Computed values

Calculations on Ti3Nb2MoB4 (Amm2) with r²SCAN yield a theoretical band gap of 0.0 eV.
Calculations on Tl2CoCl4 (P21/m) with r²SCAN+U+rVV10 yield a mean electron effective mass of 15.00 m_e.
With r²SCAN, we obtain for LaErS₃ (P2₁/m) a distance to the next valence band of 0.07 eV.
Calculations on YInS₃ (P2₁/m) with r²SCAN+rVV10 yield a mean Bader charge (Y) of 2.05 e, a mean Bader charge (In) of 1.41 e and a mean Bader charge (S) of -1.15 e.
Calculations on LaIr2Al2 (P4/nmm) with r²SCAN yield a mean Bader basin volume (La) of 20.5 Å³, a mean Bader basin volume (Ir) of 30.3 Å³ and a mean Bader basin volume (Al) of 6.7 Å³.
Calculations on Sc3SbTe2 (C2/c) with r²SCAN+rVV10 yield a mean Bader charge (Sc) of 1.54 e, a mean Bader charge (Sb) of -1.77 e and a mean Bader charge (Te) of -1.43 e.
Calculations on Sc₄PdGe₃ (Pmm2) with r²SCAN yield a resistivity times mean free path along worst axis of 42.8 ×10⁻¹⁶ Ω m².
Calculations on ThCu2In (P63/mmc) with r²SCAN yield a colour CIELAB (L*) of 80, a colour CIELAB (a*) of 6, a colour CIELAB (b*) of 5 and a colour CIELAB (C*) of 7.
Calculations on Li₅NpSe₅ (C2/m) with r²SCAN yield a theoretical band gap of 0.6 eV.
With r²SCAN+rVV10, we obtain for C16H12CoN8 (P-1) a hole mass (at 13° from [011]) of 1.6 m_e and a hole mass (at 26° from [01−1]) of 3.6 m_e.
Calculations on TaMoB₃ (Cmcm) with r²SCAN yield a mean interband ε2 from 800 to 2500 nm of 55.
With r²SCAN, we obtain for Sr₂AuAl₇ (P4̄m2) a unscreened plasma energy of free electrons of 4.14 eV, a least unscreened plasma energy over polarisations of 1.74 eV, a lowest plasmon of 12.90 eV, a sunlight absorbed by an opaque piece of 39 %, a daylight through a 10 nm film of 15 % and a width of hyperbolic range of 0.00 eV.
With r²SCAN, we obtain for AgSeS (P2/m) a wavelength (dip in reflectance) of 460 nm and a reflectance (dip in reflectance) of 13 %.
With r²SCAN, we obtain for Ta₂MoB₂ (P4/mbm) a states at the Fermi level of 0.21 per eV per atom.
Calculations on Rb₂PtS₂ (Immm) with r²SCAN+rVV10 yield an electrons per atom (filled shells, Rb 4p) of 6.0, a band centre from the valence band top (filled shells, Rb 4p) of -11.47 eV, an electrons per atom (filled shells, Pt 5d) of 8.7, a band centre from the valence band top (filled shells, Pt 5d) of -2.77 eV, an electrons per atom (filled shells, S 3p) of 4.9 and a band centre from the valence band top (filled shells, S 3p) of -2.99 eV.
With r²SCAN, we obtain for Ca4Au5In (P4/mmm) a reflectance (450 nm) of 57 %, a reflectance (550 nm) of 60 %, a reflectance (633 nm) of 66 % and a reflectance (650 nm) of 68 %.
Calculations on ordered Rb₀.₅K₀.₅VO₃ (C2/c) with r²SCAN shifted to the HSE06 gap yield an onset of direct absorption at 1 per μm of 4.75 eV, a theoretical onset above band gap of 0.10 eV, an onset of direct absorption at 10 per μm of 4.90 eV, a direct absorption at 589 nm of 0.00 per μm and an efficiency of an ideal solar cell 0.5 μm thick by direct absorption of 0.0 %.
Calculations on Co₂Pt (C2/m) with r²SCAN yield a mean Bader basin volume (Co) of 10.4 Å³ and a mean Bader basin volume (Pt) of 17.1 Å³.
With r²SCAN, we obtain for Ag3Se2 (P-421m) an elastic constant (C11) of 74.4 GPa, an elastic constant (C12) of 44.5 GPa, an elastic constant (C13) of 56.5 GPa, an elastic constant (C33) of 81.2 GPa, an elastic constant (C44) of 9.1 GPa and an elastic constant (C66) of 11.5 GPa.
Calculations on KNd(CO₃)₂ (Pmn2₁) with r²SCAN yield a mean Bader basin volume (K) of 20.2 Å³, a mean Bader basin volume (Nd) of 15.9 Å³, a mean Bader basin volume (C) of 3.2 Å³ and a mean Bader basin volume (O) of 15.5 Å³.
With r²SCAN, we obtain for SrZnBiH (P3m1) a hole mass (in the ab plane) of 0.17 m_e and a hole mass (along c) of 1.0 m_e.
With r²SCAN, we obtain for AlSnIrO₆ (P3̄1c) an electron mass (in the ab plane) of 3.2 m_e and an electron mass (along c) of 31 m_e.
With r²SCAN, we obtain for Pt₇Ge₂B₂ (Cmmm) a plasma frequency of 4.81 eV, a rms Fermi velocity of 7.91 ×10⁵ m/s, a resistivity times mean free path of 18.0 ×10⁻¹⁶ Ω m², a lowest plasma frequency of 4.26 eV, a highest plasma frequency of 5.07 eV and a resistivity times mean free path along best axis of 15.1 ×10⁻¹⁶ Ω m².
Calculations on C12H21ClN2O (P-1) with r²SCAN+rVV10 yield a mean electron effective mass of 14.00 m_e.
Calculations on Mg₄Ag₂Al (R3̄m) with r²SCAN yield a mean Bader charge (Mg) of 1.47 e, a mean Bader charge (Ag) of -2.43 e and a mean Bader charge (Al) of -1.04 e.
With r²SCAN, we obtain for NbCo₈ (I4/mmm) a nearest neighbours (Co–Co) of 2.40 Å and a nearest neighbours (Nb–Co) of 2.59 Å.
Calculations on ordered YAgTe₀.₅Se₁.₅ (Cm) with HSE06 yield a theoretical band gap of 1.5 eV.
Calculations on recoil-free γ-ray resonance absorption by iridium-193 in Ti₂IrIn (P4/mmm) with r²SCAN yield an isomer shift against Ir metal (Ir) of 1.40 mm/s.
Calculations on Nb2Co3Ge (P63/mmc) with r²SCAN yield a site moments (Nb) of 0.39 μB, a site moments (Co) of 1.88 μB and a site moments (Ge) of -0.04 μB.
With r²SCAN, we obtain for LaPtAuCd₂ (I4mm) a states at the Fermi level of 0.52 per eV per atom.
With r²SCAN+rVV10, we obtain for Eu₂TeBr₂ (R3̄m) a band centre from the valence band top (filled shells, Te 5p) of -3.21 eV, an electrons per atom (filled shells, Br 4p) of 5.3 and a band centre from the valence band top (filled shells, Br 4p) of -4.73 eV.
With r²SCAN+rVV10, we obtain for Bi₈S₃ (R3̄m) an interband ε2 (0.5 eV) of 40, an interband ε2 (0.75 eV) of 28, an interband ε2 (1 eV) of 22, an interband ε2 (1.25 eV) of 20, an interband ε2 (1.5 eV) of 18 and an interband ε2 (2 eV) of 24.